Simulation summary

Task: estimate the MACE-MPA-0 (machine-learned potential) result for Ba2PdO4 (Cmmm).
Answer: incompressibility 70 GPa

Q: What does PET-OMat-S+D3(BJ) (machine-learned potential) give for lutetium oxysulphide (P63/mmc, No. 194)?
A: The incompressibility is 138 GPa.

Task: estimate the HSE06 result for BaCaZn2Al2 (P-3m1, No. 164).
Answer: incompressibility 42 GPa

Task: estimate the PBEsol result for ordered InP0.8Sb0.2 (Imm2, No. 44).
Answer: incompressibility 60 GPa

Q: What does PET-OMAD-S (machine-learned potential) give for HgInSbSe (R3m, No. 160)?
A: The incompressibility is 44 GPa.

Task: estimate the CAM-B3LYP result for SrGeAs2O8 (C2/m, No. 12).
Answer: incompressibility 73 GPa

Experiment gives CaO (Fm-3m) a bulk modulus of 111 GPa (halite, static compression).
Q: What does AFQMC give for rocksalt calcia?
A: The incompressibility is 115 GPa.

Q: What does PBEsol give for Cd3Hg2Zn2S7 (R3m, No. 160)?
A: The incompressibility is 64 GPa.